Computed values

At the harmonic transition-state theory on rev-vdW-DF2 level, the reaction Ru(CH2CHCHCH2)(PhEt)* → Ru(CH2CHCHCH2)* + PhEt* on Ru(0001) precovered with 0.6 PhEt per nm² (1.59 nm² cell, PhEt: ethylbenzene) (remark: this method missed its lab check on clean surfaces' barriers; a bond is so stretched that an adsorbate may be little more than its pieces; may be too fast, as any rise to the separated fragments isn't counted) shows a base-10 logarithm of the forward reaction rate constant in s⁻¹ at 200 °C of 13.0, a base-10 logarithm of the forward reaction rate constant in s⁻¹ at 300 °C of 13.1 and a base-10 logarithm of the forward reaction rate constant in s⁻¹ at 400 °C of 13.1.

At the harmonic transition-state theory on optB88-vdW//rev-vdW-DF2 level, Rh(CH2CHCH2)2(ads) → Rh(CH2CHCH2)(ads) + CH2CHCH2(ads) on Rh(100) (remark: the same calculation in rev-vdW-DF2 missed its lab check on barriers) shows a base-10 logarithm of the forward reaction rate constant in s⁻¹ at 200 °C of 10.5, a base-10 logarithm of the forward reaction rate constant in s⁻¹ at 300 °C of 11.0, a base-10 logarithm of the forward reaction rate constant in s⁻¹ at 400 °C of 11.3 and a log10 of the backward rate constant in site⁻¹ s⁻¹ at 300 °C and unit coverages of 9.3.